Computed values

Crystal & Symmetry & System & Method & Remark & Result \\
\hline
TiTa2NbC2 & Pm & - & DFT (r2SCAN) & - & density of states within about 0.2 eV of the Fermi level 0.587 states/eV per atom; Drude plasma energy (mean over directions) 3.549 eV; resistivity times mean free path, ρλ (mean over directions) 13.80 10⁻¹⁶ Ω m² \\
Y2PdAg & Amm2 & - & hybrid DFT (HSE06) & - & volume 23.7 Å³/atom \\
VAl & P2_1/m & - & rev-vdW-DF2 & - & volume 14.1 Å³/atom \\
In3B2As5 & I-4m2 & - & DFT (r2SCAN) & - & energy of formation 0.02 eV/atom \\
PbSi6C & P-42m & - & GFN1-xTB (tight binding) & - & volume 20.6 Å³/atom \\
Mg4ZnCdS6 & C2/m & at 10 gigapascals & DFT-LDA & - & volume 15.7 Å³/atom \\
Y6Zn3HgIn2 & I4mm & - & r2SCAN+SOC & - & volume 24.4 Å³/atom \\
Ga2Al4P3As3 & P3m1 & - & PET-OMAD-S (machine-learned potential) & - & lowest optical phonon at the zone centre (negative if imaginary) 42.85 cm⁻¹ \\
AuSnAs & R3m & - & hybrid DFT (HSE06) & doubtful & mean electron mass 0.21 m_e \\
MgV2S6 & C2/m & - & DFT (PBEsol) & - & energy of formation -0.72 eV/atom \\
NiB & Pnma & - & hybrid DFT (HSE06) & - & density of states within about 0.2 eV of the Fermi level 0.254 states/eV per atom \\
AlSb & P4_2/mnm & uniaxial [110] strain of -1.5%, laterally clamped & SCAN+rVV10 & - & energy relative to the unstrained cell 1.700 meV/atom; uniaxial stress, positive in tension -1.160 GPa \\
CsCdSb & P6_3/mmc & - & DFT (PBEsol) & - & shear modulus (Hill average) 14.34 GPa; Young's modulus (Hill average) 35.61 GPa; elastic constant C11 61.78 GPa; elastic constant C12 24.78 GPa; elastic constant C13 7.54 GPa; elastic constant C33 27.35 GPa \\
La2CuBiS5 & Ima2 & - & PET-OMat-S (machine-learned potential) & - & volume 22.0 Å³/atom \\
Cs4Au2PAs & Amm2 & - & DFT (r2SCAN) & - & calculated band gap 1.03 eV \\
lonsdaleite Ge & - & - & hybrid DFT (HSE06) & - & calculated smallest direct gap 0.316 eV \\